adsorbate-free β-Si3N4(0001), surface Si atom (bonded to 3 N, and to Cl of the adsorbate; 0.2 Å below the adsorbate-free surface's top heavy atom) beside reacted SiCl4 (split into Cl3Si (on N and Si) and Cl (on Si)), coverage 0.67 per nm² / r2SCAN+rVV10 (remark: the surface is metastable, as it has a lower form; other products may be lower) / shortest bond length Si-N: 1.72 Å / longest bond length Si-N: 1.77 Å / bond length Si-Cl (to the adsorbate): 2.02 Å